First-principles data

[r²SCAN] amorphous In-Ga-Zn oxide (In:Ga:Zn = 3:1:1), Ga atom (bonded to 5 O; 3.87 Å from the defect) at interstitial H (charge -1; as a hydroxyl; nearest metals In at 2.7 Å, In at 2.7 Å, In at 3.0 Å, In at 3.3 Å and In at 3.5 Å) (remark: such values missed their lab check; a learned potential made the glass; it may ionize in a larger cell; metals trap two of the electrons, and in HSE06 such forms are almost never as stable as charge +1): ⁷¹Ga quadrupolar coupling constant C_Q = 6.7 MHz, quadrupolar asymmetry parameter ηQ = 0.27
[r²SCAN-D4//ωB97X-D3(BJ)] gas-phase dissociation Zn(SMe) → Zn + SMe (remark: not checked against measurements): bond strength (BDE, 0 K) = 1.11 eV
[HSE06 on r²SCAN+rVV10 geometries] polar orthorhombic (Pca21) Hf0.5Zr0.5O2 with Al on 6.25% of the cation sites and compensating vacancies on 1.56% of the O sites, (001) film at -2% biaxial strain, one quasi-random Hf15Zr15Al2O63 cell, uniform polarization reversal through the tetragonal structure (remark: not checked against measurements): barrier height for polarization switching = 55.8 meV per formula unit
[LDA] non-polar orthorhombic (Pbcn) HfO2 with Mg on 3.12% of the cation sites and compensating vacancies on 1.56% of the O sites, clamped to the polar phase's (001) plane at -3% biaxial strain, in its own lowest orientation, one quasi-random Hf31MgO63 cell (remark: not checked against measurements): min(apc, bpc, cpc) = 4.826 Å, second-longest pseudocubic lattice parameter = 5.019 Å, maximum pseudocubic lattice parameter = 5.720 Å